At the DFT-PBE level, Ba2ZrPbO6 in P4/mmm shows an electron effective mass of 0.18 m_e. According to hybrid DFT (HSE06), a 2D slab of ZrS2 has an ionization potential of 6.91 eV. At the PBE+SOC level, a 2D slab of Ta2WS6 shows a calculated band gap of 0.00 eV. According to DFT-PBEsol, a neutral Sn vacancy (site 2 of 2) in ordered Sn0.5Si0.5C in P3m1, trigonal (32-atom supercell, referenced to the pure elements) has a formation energy of 5.85 eV. At the DFT (LDA) level, a P dopant on a S site (4-fold site) in AgTaS3 in Cmcm, orthorhombic (dopant: P, 16.7%) (remark: doubtful) shows a density of states within about 0.4 eV of the Fermi level of 0.252 states/eV per atom. At the DFT-PBEsol level, TiTaC in P3m1, trigonal (remark: without LO-TO splitting) shows a highest zone-center phonon of 645 cm-1. According to PET-OMat-S (machine-learned potential), ZrWS2 in Pmm2, orthorhombic has a bulk modulus of 161 GPa. At the DFT (LDA) level, a Si dopant on a Ge site (site 1 of 2) in LiGe in I4_1/amd, tetragonal (dopant: Si, 16.7%) shows a density of states within about 0.4 eV of the Fermi level of 0.216 states/eV per atom. According to DFT-PBEsol, a film, in (001) orientation, of TiSi2 (thickness: approx. 9 Å) has a work function of 3.52 eV. At the PBE+D3(BJ) level, a 2D slab of Janus SnSSe (3-layer-thick film) (remark: doubtful) shows an ionization potential of 5.67 eV. At the DFT-PBEsol level, ordered AlP0.5Sb0.5 in P3m1, trigonal shows a volume of 24.5 Å³/atom. At the DFT-PBEsol level, a P dopant on a B site in LiRhB2 in P-6m2, hexagonal (on 1 of 12 sublattice sites) (remark: doubtful: the average over energy may be far from the value at the Fermi level itself, and can even change the other way) shows a density of states within about 0.4 eV of the Fermi level of 0.367 states/eV per atom. At the revTPSS level, an Au dopant on a Ni site in O1-NiO2 (doped at 1 in 9, biaxially strained by -0.5% in the (0001) plane) (remark: doubtful: it includes the strain energy of another functional's geometry) shows a substitution energy of 3.67 eV. At the DFT-PBEsol level, an Au dopant on a Pt site (site 2 of 3) in Pt3NiAl6 in P3m1, trigonal (on 1 of 9 sublattice sites) shows a density of states within about 0.4 eV of the Fermi level of 0.209 states/eV per atom. According to DFT-PBEsol, Ga5P4Sb in Imm2 has a hole mass (harmonic mean over directions) of 0.277 m_e. At the LAK level, the (010) surface of Ga2AlAs2Sb in Imm2 (4.1 Å film) shows an ionization potential of 5.09 eV. According to DFT-PBEsol, neutral Te on the Se site in ordered ZnSe0.5Te0.5 in R3m, rhombohedral (simulation box of 28 atoms) has a mean outward shift of the defect site's first shell of neighbours of 0.133 Å and a largest shift of a host atom of 0.149 Å. In the lab, Mo2N (phase not stated) shows a formation enthalpy of -19.5 kcal/mol, or -0.282 eV/atom (298.15 K, combustion calorimetry). According to DFT-PBE, Mo2N in P6_3/mmc, hexagonal has a formation energy of -0.30 eV/atom. At the HSE06@PBE level, a sheet of Sn2SSe3 in Cm (3 layers) shows a calculated smallest direct gap of 1.462 eV. According to PET-OMAD-S (machine-learned potential), Sr2N (11-20) in R-3m, rhombohedral (3.8 Å slab) has a surface energy of 0.31 J/m2. At the MACE-MPA-0 (machine-learned potential) level, Ga3Al3As5Sb in P3m1 shows an elastic constant C44 of 25.30 GPa, a Poisson's ratio (Hill average) of 0.303 and a Vickers hardness (empirical estimate) of 4.568 GPa. According to DFT-PBEsol, InGa2Al3P3As3 in Cm, monoclinic has a formation energy of -0.39 eV/atom. According to DFT-PBEsol, Ge18Si23P in Cm, monoclinic has a lattice constant a of 6.781 Å, a lattice constant b of 11.73 Å and a lattice constant c of 22.32 Å. At the DFT (r2SCAN) level, FeCoB2 in Amm2 shows a density of states within about 0.2 eV of the Fermi level of 0.547 states/eV per atom, a mean Fermi velocity of 2.229 10⁵ m/s, a spin polarisation near the Fermi level of -31.27 % and a largest spin moment on one atom of 1.555 μB.